Computed values

Q: What does hybrid DFT (HSE06) give for ZrTa<sub>2</sub>Ru<sub>4</sub>Ga [C2/m, no. 12]?
A: The D(E) averaged from about 0.4 eV below to about 0.4 eV above E<sub>F</sub> is 0.450 states/eV per atom.

Task: estimate the DFT (r2SCAN) result for gallium substituting for zinc (GaZn) in BaLaAu<sub>2</sub>Zn<sub>2</sub> [P-3m1, no. 164] (site fraction 1/8).
Answer: D(E) averaged from about 0.4 eV below to about 0.4 eV above E<sub>F</sub> 0.693 states/eV per atom

Q: What does rVV10 give for a neutral zirconium vacancy defect (VZr) (13-fold site) in Zr<sub>4</sub>RuPd [P4/mmm, no. 123] (calculated in a cell of 24 atoms)?
A: The D(E) averaged from about 0.4 eV below to about 0.4 eV above E<sub>F</sub> is 1.032 states/eV per atom.

Q: What does rev-vdW-DF2 give for a neutral palladium self-interstitial (Pd<sub>i</sub>) in SrPd<sub>2</sub>Bi<sub>2</sub> [P-1, no. 2] (calculated in a cell of 30 atoms)?
A: The D(E) averaged from about 0.4 eV below to about 0.4 eV above E<sub>F</sub> is 0.464 states/eV per atom.